Compound; Symmetry; System; Method; Remark; Result
scission of surface-bound HCOOH into surface-bound HCO and OH on Mo(321) predosed with Br to 6.3 atoms/nm²; -; A = 1.11 nm²; r2SCAN+rVV10//rev-vdW-DF2; the same calculation in rev-vdW-DF2 missed its lab check on clean surfaces' barriers; "activation barrier from the adsorbed reactant 0.23 eV; reverse activation barrier from the separately adsorbed products 1.86 eV; energy of the transition state less that on the clean surface, both relative to the gas 0.81 eV"
ZrC; Fm-3m; Ir migration by the vacancy mechanism, on Zr's site, paired with a vacancy of Zr; RPBE on r2SCAN geometries; "the same calculation in r2SCAN missed its lab check; a lower path may be missing"; activation energy of diffusion at a fixed vacancy concentration 2.83 eV